DFT results

We ran r2SCAN+rVV10 on ordered CrW$_{0.5}$Mo$_{0.5}$S$_{4}$ [P3m1] (remark: doubtful) and found that its calculated min. direct gap is 0.617 eV.